{"compound": "LaPd6Te2", "space_group": "I4mm, tetragonal", "method": "r²SCAN", "electrons per atom (filled shells, Te 5s)": 1.8, "band centre from the Fermi level (filled shells, Te 5s) [eV]": -12.08, "electrons per atom (filled shells, Te 5p)": 4.1, "band centre from the Fermi level (filled shells, Te 5p) [eV]": -3.97}
{"compound": "La2Co3Sn5", "space_group": "Ibam, orthorhombic", "method": "r²SCAN", "net moment [μB per atom]": 0.00}
{"compound": "RhPtZn2", "space_group": "Fm-3m, cubic", "method": "r²SCAN", "volume [Å³ per atom]": 13.6}
{"compound": "In2GeS4", "space_group": "Pnma, orthorhombic", "method": "r²SCAN", "electrons per atom (filled shells, S 3p)": 4.6, "band centre from the valence band top (filled shells, S 3p) [eV]": -3.04}
{"compound": "LiRh3Cd4", "space_group": "I4/mmm", "method": "r²SCAN", "resistivity times mean free path along worst axis [×10⁻¹⁶ Ω m²]": 17.3}
{"compound": "TiNbVIr", "space_group": "F-43m, cubic", "method": "r²SCAN", "mean Bader charge (Ti) [e]": 1.26, "mean Bader charge (Nb) [e]": 0.23, "mean Bader charge (V) [e]": 0.85, "mean Bader charge (Ir) [e]": -2.35}
{"compound": "Tm3Ni7B2", "space_group": "P63/mmc", "method": "r²SCAN", "nearest neighbours (Ni–B) [Å]": 2.03, "nearest neighbours (Ni–Ni) [Å]": 2.48, "nearest neighbours (Tm–Ni) [Å]": 2.88}
{"compound": "Co2Pt9Cu", "space_group": "P4/mmm", "method": "r²SCAN", "volume [Å³ per atom]": 14.5}
{"compound": "Sc2MgP2", "space_group": "P4/mbm", "method": "r²SCAN", "energy of formation [eV per atom]": -1.23}
{"compound": "Sc2Pd3Ga2", "space_group": "C2/m, monoclinic", "method": "r²SCAN", "interband ε2 (0.5 eV)": 79, "interband ε2 (0.75 eV)": 57, "interband ε2 (1 eV)": 37, "interband ε2 (1.25 eV)": 26, "interband ε2 (1.5 eV)": 23, "interband ε2 (2 eV)": 13}
{"compound": "BaCa3Au4", "space_group": "P4/mmm", "method": "r²SCAN", "colour CIELAB (L*)": 66, "colour CIELAB (a*)": 20, "colour CIELAB (b*)": 3, "colour CIELAB (C*)": 20}
{"compound": "VCrIrPt", "space_group": "Pmmm, orthorhombic", "method": "r²SCAN", "log moment slope with log volume": 2.02, "hydrostatic bulk modulus [GPa]": 226}
{"compound": "RbCeNiSe3", "space_group": "Cmcm", "method": "r2SCAN+rVV10", "quadrupole coupling size (Ni) [MHz]": 61.4, "highest NQR line (Ni) [MHz]": 32.9}
{"compound": "CuNiPt2O6", "space_group": "Cmmm, orthorhombic", "method": "r2SCAN+U", "energy of formation [eV per atom]": -0.81}
{"compound": "La3PdSn3Ge2", "space_group": "P-62m, hexagonal", "method": "r²SCAN", "reflectance (450 nm) [%]": 53, "reflectance (550 nm) [%]": 52, "reflectance (633 nm) [%]": 56, "reflectance (650 nm) [%]": 56}
{"compound": "hafnium(IV) fluoride", "space_group": "P4_2/m, tetragonal", "method": "r²SCAN", "electron mass (in the ab plane) [m_e]": 3.3, "electron mass (along c) [m_e]": 1.9}